A Si atom (in Cl3Si; bonded to 3 Cl, and to Hf of the surface) of the adsorbed product of the step SiCl3* → SiCl2* + Cl* (earlier: Si2Cl6 dissociates at its bond to SiCl3; SiCl3 = trichlorosilyl) on bare, unpassivated (1̄11) surface of the monoclinic polymorph of HfO₂ (surface concentration Γ = 0.76 nm⁻²) was studied in r2SCAN+rVV10 (remark: the product may have lower forms), where its minimum bond distance r_min(Si–Cl) equals 2.07 Å, its longest Si-Cl bond distance equals 2.22 Å, its interatomic distance of the Si-Hf bond (adsorbate to substrate) equals 2.84 Å and its z − z(top heavy atom of the adsorbate-free surface) equals 1.5 Å.